Computed values

* chalcopyrite CuGaS2 [I-42d]: DFT-HSE06 computed minimum direct band gap 2.15 eV [experimental value: band gap 2.38 eV (chalcopyrite, 298 K)]
* cubic K2SnCl6 [Fm-3m]: r2SCAN+rVV10 computed minimum direct band gap 2.86 eV
* AgGa2IS3 [Cm]: DFT-HSE06 computed minimum direct band gap 2.20 eV
* Br6Cs2Ti [Fm-3m]: DFT-HSE06 computed minimum direct band gap 2.74 eV